orthorhombic Al3Ni [Pnma], Ni vacancy defect (VNi) by r2SCAN meta-GGA (remark: this method missed its lab check on diffusion in compounds; a lower path may exist) → migration energy along a 2.72 eV, activation energy for diffusion along a (formation + migration), stoichiometric crystal at 300 °C 3.84 eV, c-axis migration barrier 2.72 eV, activation energy for diffusion along c (formation + migration), stoichiometric crystal at 300 °C 3.84 eV
cubic titanium nitride [Fm-3m], Pd diffusion by exchange with a vacancy, N-site substitutional–vacancy pair, vacancy also on the N site by PBEsol on r²SCAN geometries (remark: not checked against measurements; activation energies built on it missed their lab check) → activation energy for migration in three dimensions 3.57 eV, peak energy of the highest impurity–vacancy exchange step, measured from the most strongly bound impurity–vacancy pair 1.72 eV
Al3Sc [Pm-3m], Al migration by the vacancy mechanism, self-diffusion by optB86b-vdW on r²SCAN geometries (remark: not checked against measurements; activation energies built on it missed their lab check) → activation energy for migration in three dimensions 0.93 eV
cubic titanium carbide [Fm-3m], Cu diffusion by exchange with a vacancy, C-site substitutional–vacancy pair, vacancy also on the C site by r2SCAN meta-GGA (remark: not checked against measurements; activation energies built on it missed their lab check) → activation energy for migration in three dimensions 2.72 eV, peak energy of the highest impurity–vacancy exchange step, measured from the most strongly bound impurity–vacancy pair 1.03 eV
bcc tantalum, v_Ta-mediated Mg_Ta diffusion, path: the lowest for long-range travel by r2SCAN meta-GGA → Em 0.83 eV
cubic nickel monoaluminide [Pm-3m], complex of one Ni atom on an Al site and one Al vacancy by r2SCAN meta-GGA (remark: this method missed its lab check on diffusion in compounds; its lowest form is Ni vacancy plus 2 × Ni on Al's site) → Em 2.14 eV, Ea of diffusion including the defect formation energy, stoichiometric compound at 300 °C 4.01 eV, ETS with the unreconstructed defect as the energy zero 1.56 eV
baddeleyite (zirconium dioxide), Ti interstitial migration, path: the lowest for long-range travel along one line, charge +4 by DFT (PBEsol) (remark: not checked against measurements) → Em 2.19 eV
corundum (aluminum oxide), Li interstitial migration, path: the lowest for long-range travel within one plane, charge +1 by HSE06 hybrid DFT (remark: not checked against measurements) → Em 2.53 eV
diffusion of the Si vacancy along the coincidence interface of tetragonal WSi2(110) with N-terminated TiN(111), 4:9 lattice match, 0.2° rotation, strains of 1.2% and 0.4% in TiN by r2SCAN meta-GGA (remark: this method missed its lab check; an idealized interface) → [-111] migration barrier 1.21 eV, Em in the plane, perpendicular to [-111] 1.21 eV, migration barrier along the easiest direction, referenced to bulk 0.53 eV, migration barrier in the easiest direction minus the bulk's, plus the segregation energy -0.74 eV
trigonal divanadium nitride [P-31m], Ru interstitial migration by r2SCAN meta-GGA (remark: not checked against measurements) → in-plane migration barrier, (001) plane 2.03 eV, activation energy for migration in three dimensions 2.66 eV, highest saddle-point energy along the Ru diffusion path relative to bulk Ru 6.86 eV
cubic zirconium nitride [Fm-3m], W interstitial migration by optB86b-vdW on r²SCAN geometries (remark: not checked against measurements) → activation energy for migration in three dimensions 1.54 eV, highest saddle-point energy along the W diffusion path relative to bulk W 12.14 eV
trigonal ditantalum nitride [P-31m], Si interstitial migration by r2SCAN meta-GGA (remark: not checked against measurements) → in-plane migration barrier, (001) plane 2.22 eV, activation energy for migration in three dimensions 3.02 eV, highest saddle-point energy along the Si diffusion path relative to bulk Si 6.54 eV, energy cost of the true interstitial over the most stable form, where it replaces a host atom on its site 0.41 eV, migration barrier for purely interstitial diffusion, without occupying a host lattice site 1.81 eV
cubic RuTi [Pm-3m], Co diffusion by exchange with a vacancy, Ti-site substitutional–vacancy pair, vacancy also on the Ti site by RPBE on r²SCAN geometries (remark: not checked against measurements; an upper bound; activation energies built on it missed their lab check) → activation energy for migration in three dimensions 2.53 eV, peak energy of the highest impurity–vacancy exchange step, measured from the most strongly bound impurity–vacancy pair 2.16 eV
zinc-blende silicon carbide, v_Si-mediated Ge_Si diffusion, path: the lowest for long-range travel, charge 0 by HSE06 hybrid DFT (remark: not checked against measurements) → Em 5.32 eV, volume of migration, defined as +∂Em/∂p 11.1 Å^3, dE_m/dε for in-plane biaxial strain, (001) plane (ε > 0 in tension, min. over orientations) -341 meV/%, strain derivative of the migration barrier for biaxial strain in the (001) plane (tensile positive), maximum over orientations 34 meV/%, lowest (signed) strain coefficient of the migration energy among orientations, under uniaxial tension along [110] -181 meV/%, maximum strain derivative of the migration barrier over orientations, uniaxial stress along [110] (tensile strain positive) 52 meV/%
Os2Al3 [I4/mmm], Os on Al's site paired with one Al vacancy by RPBE (remark: the same calculation in r2SCAN missed its lab check on diffusion in compounds; its lowest form is Os vacancy plus 2 × Os on Al's site; uses lower magnetic states in which it wasn't relaxed) → migration barrier in the basal plane 1.55 eV, sum of defect formation energy and basal-plane migration barrier, stoichiometric crystal at 300 °C 4.24 eV, energy of the saddle point for in-plane (basal) diffusion above the unreconstructed defect configuration 0.88 eV
IrSi [Pnma], Ir on Si's site paired with one Si vacancy by DFT (PBEsol) (remark: the same calculation in r2SCAN missed its lab check on diffusion in compounds; the perfect crystal would probably distort at 0 K; the crystal distorts easily, so it may depend on the cell) → migration energy Em (∥ b) 0.88 eV
the La adatom on La-terminated C15 Al2La(100), ideal cut, lowest-energy termination by RPBE (remark: the same calculation in r2SCAN missed its lab check on pure metals' adatoms; its lowest form is La on Al's site plus Al adatom; uses lower magnetic states in which it wasn't relaxed; this ideal face wouldn't be stable in equilibrium) → energy barrier to surface migration in the slower of two mutually perpendicular directions 0.89 eV, activation energy of diffusion, formation plus migration (along the slower of two perpendicular surface axes, stoichiometric crystal at 300 °C) 1.29 eV, migration barrier counted from the lowest metastable state on its path (along the slower of two perpendicular surface axes) 0.78 eV, saddle-point energy relative to the unreconstructed defect (along the slower of two perpendicular surface axes) 0.78 eV, activation energy for migration along the faster of two orthogonal surface axes 0.25 eV, activation energy of diffusion, formation plus migration (along the faster of two perpendicular surface axes, stoichiometric crystal at 300 °C) 0.65 eV
Al vacancy on the Al-terminated (111) surface of CsCl-type RhAl, most stable termination, unreconstructed by RPBE (remark: the same calculation in r2SCAN missed its lab check on pure metals' adatoms; this ideal face wouldn't be stable in equilibrium) → activation energy for migration 1.27 eV, ΔEf + ΔEm for diffusive transport, stoichiometric crystal at 300 °C 1.72 eV
orthorhombic titanium disilicide [Fddd], Ga diffusion by exchange with a vacancy, substitutional on the Si site, paired with V_Si, lattice parameters a < b < c by r2SCAN meta-GGA (remark: not checked against measurements; activation energies built on it missed their lab check) → in-plane migration barrier, (001) plane 0.63 eV, upper bound on the migration barrier for three-dimensional diffusion 0.82 eV, peak energy of the highest impurity–vacancy exchange step, measured from the most strongly bound impurity–vacancy pair 0.60 eV
Al surface vacancy on Os2Al3-structured Ru2Al3(103) with mixed Al–Ru termination, most stable termination, unreconstructed by DFT (PBEsol) (remark: the same calculation in r2SCAN missed its lab check on pure metals' adatoms; uses lower magnetic states in which it wasn't relaxed) → energy barrier to migration parallel to [010] 0.76 eV, activation energy for diffusion along [010] (formation + migration), stoichiometric crystal at 300 °C 1.65 eV
rhombohedral calcium disilicide [R-3m], Si vacancy defect (VSi) by RPBE (remark: the same calculation in r2SCAN missed its lab check on diffusion in compounds; a lower path may exist) → c-axis migration barrier 4.55 eV, activation energy for diffusion along c (formation + migration), stoichiometric crystal at 300 °C 5.37 eV
diffusion of the pair of substitutional Ge and a vacancy on Si sites along the Σ7 (321)[-111] symmetric tilt grain boundary in diamond-cubic Si, charge state q = 0 by r2SCAN meta-GGA (remark: not checked against measurements) → [-111] migration barrier 2.80 eV, [1-45] migration barrier 2.80 eV, migration barrier along the easiest direction, referenced to bulk 2.28 eV, migration barrier in the easiest direction minus the bulk's, plus the segregation energy -0.77 eV
tetragonal TiAlN2 [I41/amd], Ni diffusion by exchange with a vacancy, atomically ordered alloy, impurity substituting for nitrogen and paired with a vacant nitrogen site by optB86b-vdW on r²SCAN geometries (remark: not checked against measurements; activation energies built on it missed their lab check) → activation energy for migration in three dimensions 3.44 eV, peak energy of the highest impurity–vacancy exchange step, measured from the most strongly bound impurity–vacancy pair 1.26 eV
cubic rhodium metal [Fm-3m], Ag diffusion by exchange with a vacancy, Rh-site substitutional–vacancy pair, vacancy also on the Rh site by RPBE on r²SCAN geometries (remark: not checked against measurements) → activation energy for migration in three dimensions 1.70 eV, peak energy of the highest impurity–vacancy exchange step, measured from the most strongly bound impurity–vacancy pair 0.98 eV, solute–vacancy binding energy (positive = attractive) 0.21 eV
bixbyite indium(III) oxide, La interstitial migration, path: the lowest for long-range travel, charge +3 by HSE06 hybrid DFT (remark: not checked against measurements) → Em 2.25 eV, volume of migration, defined as +∂Em/∂p 10.5 Å^3, dE_m/dε for in-plane biaxial strain, (001) plane (ε > 0 in tension, min. over orientations) -196 meV/%, strain derivative of the migration barrier for biaxial strain in the (001) plane (tensile positive), maximum over orientations -6 meV/%, lowest (signed) strain coefficient of the migration energy among orientations, under uniaxial tension along [110] -114 meV/%, maximum strain derivative of the migration barrier over orientations, uniaxial stress along [110] (tensile strain positive) 69 meV/%
cubic cobalt disilicide [Fm-3m], W diffusion by exchange with a vacancy, Co-site substitutional–vacancy pair, vacancy also on the Co site by RPBE on r²SCAN geometries (remark: not checked against measurements; an upper bound; a lower path may be missing; activation energies built on it missed their lab check) → activation energy for migration in three dimensions 2.25 eV, peak energy of the highest impurity–vacancy exchange step, measured from the most strongly bound impurity–vacancy pair 1.26 eV
tetragonal molybdenum disilicide [I4/mmm], Al diffusion by exchange with a vacancy, Si-site substitutional–vacancy pair, vacancy also on the Si site by PBEsol on r²SCAN geometries (remark: not checked against measurements; activation energies built on it missed their lab check) → in-plane migration barrier, (001) plane 0.58 eV, upper bound on the migration barrier for three-dimensional diffusion 1.75 eV, peak energy of the highest impurity–vacancy exchange step, measured from the most strongly bound impurity–vacancy pair 0.48 eV
gallium nitride, v_Ga-mediated Hf_Ga diffusion, path: the lowest for long-range travel within one plane, charge -2 by r2SCAN meta-GGA (remark: not checked against measurements) → Em 2.52 eV
diffusion of the Ir self-interstitial along the coincidence interface of IrAl(110) with Ta-terminated WC-type TaN(0001), 9:16 lattice match, 5.9° rotation, strains of -0.4% and -4.2% in TaN by DFT (PBEsol) (remark: the same calculation in r2SCAN missed its lab check; an idealized interface; a path might leave an antisite behind; may depend on the cell's width) → [001] migration barrier 1.53 eV, [1-10] migration barrier 1.53 eV, migration barrier along the easiest direction, referenced to bulk 0.91 eV, migration barrier in the easiest direction minus the bulk's, plus the segregation energy -2.81 eV
Ni adatom on Al-terminated D513 Ni2Al3(0001), most stable termination, unreconstructed by RPBE (remark: the same calculation in r2SCAN missed its lab check on pure metals' adatoms; this ideal face wouldn't be stable in equilibrium) → activation energy for migration 1.36 eV, ΔEf + ΔEm for diffusive transport, stoichiometric crystal at 300 °C 1.95 eV
Pd adatom on the Pd/Si-terminated (0001) surface of Fe2P-type Pd2Si, most stable termination, unreconstructed by RPBE (remark: the same calculation in r2SCAN missed its lab check on pure metals' adatoms; the crystal distorts easily, so it may depend on the cell) → activation energy for migration 0.40 eV, ΔEf + ΔEm for diffusive transport, stoichiometric crystal at 300 °C 0.91 eV
alpha-titanium [P63/mmc], v_Ti-mediated Re_Ti diffusion, path: the lowest for long-range travel within one plane by RPBE → Em 0.75 eV